Calculated properties

one-shot HSE06 on r²SCAN+rVV10 orbitals and geometries run on free-standing (10-10)-cut membrane of corundum-structured Ga2O3 (R-3c) comprising 3 cationic layers, indexed on a 5.0 × 5.0 × 13.4 Å cell, bare (remark: not checked against measurements) finished: energy above β (C2/m) of the parent bulk crystal = 72.4 meV per cation